collision-limit rate theory on PW6B95-D3(BJ)//ωB97X-D3(BJ) predicts that the gas-phase ligand-exchange reaction Ta(CH3)3Cl2 + BH3 → TaH(CH3)3Cl + BH2Cl (remark: not checked against measurements; no saddle was found, and the real rate may be far lower) has an upper bound on log10(k∞/cm³ molecule⁻¹ s⁻¹) at 100 °C of -19.8, an upper bound on log10(k∞/cm³ molecule⁻¹ s⁻¹) at 200 °C of -17.2, an upper bound on log10(k∞/cm³ molecule⁻¹ s⁻¹) at 300 °C of -15.5 and an upper bound on log10(k∞/cm³ molecule⁻¹ s⁻¹) at 400 °C of -14.3.

collision-limit rate theory on CCSD(T)//ωB97X-D3(BJ) gives the gas-phase ligand-exchange reaction ZrF4 + AlH3 → ZrHF3 + AlH2F (remark: not checked against measurements; no saddle was found, and the real rate may be far lower; the pair may be trapped as a complex) an upper bound on log10(k∞/cm³ molecule⁻¹ s⁻¹) at 100 °C of -12.4, an upper bound on log10(k∞/cm³ molecule⁻¹ s⁻¹) at 200 °C of -11.5, an upper bound on log10(k∞/cm³ molecule⁻¹ s⁻¹) at 300 °C of -10.9 and an upper bound on log10(k∞/cm³ molecule⁻¹ s⁻¹) at 400 °C of -10.4.

collision theory for hard spheres 5 Å across predicts that the gas-phase insertion TaCl5 + SiH2 → Ta(SiH2Cl)Cl4 (remark: not checked against measurements; no saddle was found, and the real rate may be far lower; may be far slower at low pressure) has an upper bound on log10(k∞/cm³ molecule⁻¹ s⁻¹) at 100 °C of -9.4, an upper bound on log10(k∞/cm³ molecule⁻¹ s⁻¹) at 200 °C of -9.3, an upper bound on log10(k∞/cm³ molecule⁻¹ s⁻¹) at 300 °C of -9.3 and an upper bound on log10(k∞/cm³ molecule⁻¹ s⁻¹) at 400 °C of -9.2.

collision-limit rate theory on CCSD(T)//ωB97X-D3(BJ) gives the gas-phase ligand-exchange reaction TiF4 + BH3 → TiHF3 + BH2F (remark: not checked against measurements; no saddle was found, and the real rate may be far lower) an upper bound on log10(k∞/cm³ molecule⁻¹ s⁻¹) at 100 °C of -14.5, an upper bound on log10(k∞/cm³ molecule⁻¹ s⁻¹) at 200 °C of -13.1, an upper bound on log10(k∞/cm³ molecule⁻¹ s⁻¹) at 300 °C of -12.2 and an upper bound on log10(k∞/cm³ molecule⁻¹ s⁻¹) at 400 °C of -11.5.

collision-limit rate theory on r2SCAN-D4//ωB97X-D3(BJ) predicts that the gas-phase ligand exchange TiI4 + AlH(CH3)2 → TiHI3 + Al(CH3)2I (remark: not checked against measurements; no saddle was found, and the real rate may be far lower) has an upper bound on log10(k∞/cm³ molecule⁻¹ s⁻¹) at 100 °C of -10.9, an upper bound on log10(k∞/cm³ molecule⁻¹ s⁻¹) at 200 °C of -10.3, an upper bound on log10(k∞/cm³ molecule⁻¹ s⁻¹) at 300 °C of -9.9 and an upper bound on log10(k∞/cm³ molecule⁻¹ s⁻¹) at 400 °C of -9.7.

collision-limit rate theory on PBE0-D3(BJ)//ωB97X-D3(BJ) gives the gas-phase ligand-exchange reaction Ti(CH3)Cl3 + AlH3 → TiH(CH3)Cl2 + AlH2Cl (remark: not checked against measurements; no saddle was found, and the real rate may be far lower) an upper bound on log10(k∞/cm³ molecule⁻¹ s⁻¹) at 100 °C of -12.1, an upper bound on log10(k∞/cm³ molecule⁻¹ s⁻¹) at 200 °C of -11.2, an upper bound on log10(k∞/cm³ molecule⁻¹ s⁻¹) at 300 °C of -10.6 and an upper bound on log10(k∞/cm³ molecule⁻¹ s⁻¹) at 400 °C of -10.1.

collision-limit rate theory on PBE0-D3(BJ)//ωB97X-D3(BJ) predicts that the gas-phase protolysis Rh(Me-amd)(CO)2 + HI → RhI(CO)2 + HMe-amd (HMe-amd: N,N'-dimethylacetamidine, Me-amd: N,N'-dimethylacetamidinate) (remark: the same calculation in ωB97M-V missed its lab check on rates; no saddle was found, and the real rate may be far lower; the pair may be trapped as a complex) has an upper bound on log10(k∞/cm³ molecule⁻¹ s⁻¹) at 100 °C of -9.7, an upper bound on log10(k∞/cm³ molecule⁻¹ s⁻¹) at 200 °C of -9.6, an upper bound on log10(k∞/cm³ molecule⁻¹ s⁻¹) at 300 °C of -9.5 and an upper bound on log10(k∞/cm³ molecule⁻¹ s⁻¹) at 400 °C of -9.5.

collision-limit rate theory on PW6B95-D3(BJ)//ωB97X-D3(BJ) predicts that the vapor-phase conversion of [Co(tmeda)Cl2] and AlH3 into [CoH(tmeda)Cl] and AlH2Cl via exchange of ligands (tmeda: tetramethylethylenediamine) (remark: not checked against measurements; no saddle was found, and the real rate may be far lower; the pair may be trapped as a complex) has an upper bound on log10(k∞/cm³ molecule⁻¹ s⁻¹) at 100 °C of -11.2, an upper bound on log10(k∞/cm³ molecule⁻¹ s⁻¹) at 200 °C of -10.5, an upper bound on log10(k∞/cm³ molecule⁻¹ s⁻¹) at 300 °C of -10.0 and an upper bound on log10(k∞/cm³ molecule⁻¹ s⁻¹) at 400 °C of -9.7.

collision-limit rate theory on ωB97M-V//ωB97X-D3(BJ) gives the gas-phase ligand-exchange reaction CoCl2 + BH3 → CoHCl + BH2Cl (remark: not checked against measurements; no saddle was found, and the real rate may be far lower) an upper bound on log10(k∞/cm³ molecule⁻¹ s⁻¹) at 100 °C of -16.3, an upper bound on log10(k∞/cm³ molecule⁻¹ s⁻¹) at 200 °C of -14.5, an upper bound on log10(k∞/cm³ molecule⁻¹ s⁻¹) at 300 °C of -13.3 and an upper bound on log10(k∞/cm³ molecule⁻¹ s⁻¹) at 400 °C of -12.5.

collision theory for hard spheres 5 Å across predicts that the gas-phase reaction Ru(tmm)(CO)2 + SiH(OSiH3)3 → RuH(Si(OSiH3)3)(tmm)(CO)2 (second reactant: a molecular model of a hydride; surface modeled: silica; tmm: trimethylenemethane) (remark: not checked against measurements; no saddle was found, and the real rate may be far lower) has an upper bound on log10(k∞/cm³ molecule⁻¹ s⁻¹) at 100 °C of -9.6, an upper bound on log10(k∞/cm³ molecule⁻¹ s⁻¹) at 200 °C of -9.6, an upper bound on log10(k∞/cm³ molecule⁻¹ s⁻¹) at 300 °C of -9.6 and an upper bound on log10(k∞/cm³ molecule⁻¹ s⁻¹) at 400 °C of -9.5.